First-principles data

Q: What does PET-OMat-S (machine-learned potential) give for W3MoGeSi7 [Pm] (-2% biaxial strain in the (010) plane)?
A: The strain energy per atom is 19.38 meV per atom and the average in-plane stress (σxx + σyy)/2 (tensile > 0) is -11.69 GPa.

Q: What does PBEsol give for B2 NiTi?
A: The DOS within ~0.2 eV of EF is 1.365 states/eV per atom and the average electron speed at the Fermi level is 3.465 10⁵ m/s.